First-principles data

Sc4Ga2Ge3O15 (Cc, no. 9) by OFR2 (remark: doubtful: it includes the strain energy of another functional's geometry) => alloy formation enthalpy from the C2/c parent compounds Sc2GeO5 and Ga2GeO5 15.38 meV atom⁻¹